First-principles data

formula  space group  system  method  remark  result
monoclinic CdTeSe2  C2/m, monoclinic  -  r2SCAN+D3(BJ)  -  lowest optical phonon at the zone centre (negative if imaginary) -54.67 cm⁻¹
cubic tribarium tungstate  Fm-3m, cubic  at p = 5 GPa  DFT-r2SCAN  -  volume 17 Å³ per atom
rhombohedral ScSbGa2O6  R3, rhombohedral  -  MACE-MPA-0 (machine-learned potential)  without LO-TO splitting  highest zone-center phonon frequency 666 cm⁻¹
CuAgSbO3  Pc  at 10 GPa  DFT-HSE06  -  calculated smallest direct gap 2.709 eV
trigonal Sr3Al3Si2VO14  P321, trigonal  -  DFT-HSE06  doubtful  hole mass (harmonic mean over directions) 2.502 m_e
orthorhombic C2H3P  Cmc21, orthorhombic  -  vdW-DF-C09  -  calculated smallest direct gap 2.751 eV
tetragonal CoZnC4N4Se4  I-4, tetragonal  -  DFT-PBEsol  -  density 3.059 g/cm³; mean distance to the nearest neighbour 1.496 Å; lattice constant a 10.99 Å; lattice constant c 4.888 Å; mean distance from the Zn site to its 4 nearest neighbours 2.472 Å
rhombohedral Na2KP  R3m, rhombohedral  -  DFT-r2SCAN  doubtful  hole mass (harmonic mean over directions) 0.794 m_e
rhombohedral Pd3Te8  R-3, rhombohedral  under uniaxial strain of +0.8% in the [0001] direction  DFT-r2SCAN  -  mean transverse strain -0.264 %
trigonal In4N2PAs  P3m1, trigonal  -  MS-PBEl  -  volume 21 Å³ per atom
rhombohedral Al4CdSb4Se  R3m, rhombohedral  -  DFT-r2SCAN  -  mean electron effective mass 0.15 electron masses
tetragonal CrScC2  P4/nmm, tetragonal  -  DFT-PBEsol  without LO-TO splitting  highest zone-center phonon frequency 1184 cm⁻¹